[dielectric-dependent range-separated hybrid r2SCAN] Ir_W defect in a free-standing 2H-WS2 monolayer (remark: a charge is only barely stable): most stable charge with Fermi level in mid gap = 0.00 e, highest stable charge = 2 e, lowest stable charge = -1 e
[dielectric-dependent range-separated hybrid r2SCAN] titanium interstitial embedded in the layer of an unsupported 2H-MoS2 monolayer: most stable charge with Fermi level in mid gap = 0.00 e, highest stable charge = 1 e, lowest stable charge = -1 e
[HSE06] S_Se defect in a free-standing 2H-WSe2 monolayer: most stable charge with Fermi level in mid gap = 0.00 e, only stable charge = 0.00 e